hexagonal Sn2V [P6422], +2.4% uniaxial strain along [0001] / DFT-PBE / magnetic moment 0.2 μB per atom
orthorhombic Al2FeLa3O9 [Cmmm], +3% biaxial strain in the (001) plane / rev-vdW-DF2 / magnetic moment 0.2 μB per atom
hexagonal CoAg [P-6m2] / DFT-PBE / magnetic moment 0.8 μB per atom
monoclinic NiBiSr3O6 [C2/c] / PBE+U / magnetic moment 0.1 μB per atom